Computed values

Compound & Symmetry & Case & Theory & Surface energy [J m⁻²] \\
\hline
hafnium molybdenum oxide (HfMoO5) & Pmn21 & (100) slab, 3.8 Å film & PBEsol & 0.40 \\